DFT results

V2Pd (P4/nmm), at 4 GPa
functional: r²SCAN
a-axis length: 2.952 Å
c-axis length: 9.316 Å
mass per unit volume: 8.521 g/cm^3
mean NN distance: 2.554 Å
shortest center-to-vertex distance in the Pd coordination polyhedron: 2.568 Å
longest Pd–X distance (X = first-shell neighbor): 2.971 Å

SrIn2SnO6 (R3, #146)
functional: LDA
remark: doubtful
hole effective mass mh* harmonically averaged over directions: 3.640 m₀

SrSbAs (Cmcm), on the lattice of SrBiAs
functional: HSE
computed energy gap: 0.00 eV

LiCu2VSeS3 (Cm)
functional: HSE
mean interatomic distance between selenium and its 4 nearest neighbouring atoms: 2.441 Å
mean interatomic distance between sulfur and its 4 nearest neighbouring atoms: 2.305 Å